Formula	Space group	Theory	Result
La2Sb4O8BrCl	I4/mmm	SevenNet-0+D3(BJ) (machine-learned potential)	G_VRH 27.55 GPa; E_VRH 72.57 GPa; highest zone-center phonon frequency of the computed cell 528.1 cm^-1; energy relative to the composition-weighted average of LaSb₂O₄Cl and LaSb₂O₄Br in their P4/mmm forms 1.563 meV per atom; Voigt-Reuss-Hill Poisson ratio ν_VRH 0.317; longitudinal sound velocity v_l (polycrystalline) 4.056 km s⁻¹
AgAuSc	I4mm	PET-OMat-S (machine-learned potential)	G_VRH 42.63 GPa; E_VRH 112.1 GPa; C11 124.3 GPa; C12 93.13 GPa; C13 72.95 GPa; C33 185.0 GPa
Bi₂In₂Ba₃Sb₂	Cm	MACE-MPA-0 (machine-learned potential)	G_VRH 10.90 GPa; E_VRH 28.37 GPa; highest zone-center phonon frequency of the computed cell 116.7 cm^-1; energy relative to the composition-weighted average of Ba₃In₂Bi₄ and Ba₃In₂Sb₄ in their C2/m forms 1.341 meV per atom; Voigt-Reuss-Hill Poisson ratio ν_VRH 0.301; longitudinal sound velocity v_l (polycrystalline) 2.467 km s⁻¹
chalcopyrite AlAgSe₂	I4̄2d	GAM	G_VRH 17.85 GPa; E_VRH 47.03 GPa; C11 61.24 GPa; C12 33.45 GPa; C13 35.87 GPa; C33 54.15 GPa
NaLi3Mn2Br4Cl4	Pm	DFT (r2SCAN)	G_VRH 13.50 GPa; E_VRH 33.77 GPa; largest atomic spin magnetic moment 4.578 μB; energy relative to the composition-weighted average of Li₂MnBr₂Cl₂ and Na₂MnBr₂Cl₂ in their Pmm2 forms -0.402 meV per atom; Voigt-Reuss-Hill Poisson ratio ν_VRH 0.251; longitudinal sound velocity v_l (polycrystalline) 3.568 km s⁻¹
Sc₈P₂TeSeS₄	C2/m	PET-MAD-S 1.6 (machine-learned potential)	G_VRH 52.59 GPa; E_VRH 131.7 GPa; highest zone-center phonon frequency of the computed cell 346.5 cm^-1; energy relative to the composition-weighted average of Sc₄PSeS₂ and Sc₄PTeS₂ in their Imma forms -8.645 meV per atom; Voigt-Reuss-Hill Poisson ratio ν_VRH 0.252; longitudinal sound velocity v_l (polycrystalline) 6.254 km s⁻¹
Mg₆TeSe₅	C2/m	PET-OMat-S (machine-learned potential)	G_VRH 37.88 GPa; E_VRH 92.53 GPa; highest zone-center phonon frequency of the computed cell 313.2 cm^-1; energy relative to the composition-weighted average of MgSe and MgTe in their Fm3̄m forms 16.45 meV per atom; Voigt-Reuss-Hill Poisson ratio ν_VRH 0.221; longitudinal sound velocity v_l (polycrystalline) 5.004 km s⁻¹
HgLiK₂F₆	Fm3̄m	SevenNet-0 (machine-learned potential)	G_VRH 15.00 GPa; E_VRH 39.61 GPa; C11 57.16 GPa; C12 26.44 GPa; C44 14.77 GPa; highest zone-center phonon frequency of the computed cell 390.5 cm^-1
InScY₆N₈	P2/m	PET-OMat-S+D3(BJ) (machine-learned potential)	G_VRH 113.9 GPa; E_VRH 278.3 GPa; Voigt-Reuss-Hill Poisson ratio ν_VRH 0.222
Sn₂Zn₆Sc₆Si	C2/m	PET-OMat-S (machine-learned potential)	G_VRH 43.04 GPa; E_VRH 109.1 GPa; highest zone-center phonon frequency of the computed cell 249.4 cm^-1; energy relative to the composition-weighted average of Sc₂Zn₂Sn and Sc₂Zn₂Si in their Cmmm forms 10.32 meV per atom; Voigt-Reuss-Hill Poisson ratio ν_VRH 0.267; longitudinal sound velocity v_l (polycrystalline) 4.980 km s⁻¹
Zr₂Hf₂Y₃LaO₁₄	C2/m	SevenNet-0 (machine-learned potential)	G_VRH 81.94 GPa; E_VRH 210.5 GPa; highest zone-center phonon frequency of the computed cell 769.0 cm^-1; energy relative to the composition-weighted average of LaY₃Hf₄O₁₄ and LaY₃Zr₄O₁₄ in their R3̄m forms -0.926 meV per atom; Voigt-Reuss-Hill Poisson ratio ν_VRH 0.285; longitudinal sound velocity v_l (polycrystalline) 6.497 km s⁻¹
Pd₂CaSrO₆	Amm2	MACE-MPA-0 (machine-learned potential)	G_VRH 59.14 GPa; E_VRH 152.7 GPa; highest zone-center phonon frequency of the computed cell 496.1 cm^-1; energy relative to the composition-weighted average of CaPdO₃ and SrPdO₃ in their Cmcm forms 4.430 meV per atom; Voigt-Reuss-Hill Poisson ratio ν_VRH 0.291; longitudinal sound velocity v_l (polycrystalline) 5.805 km s⁻¹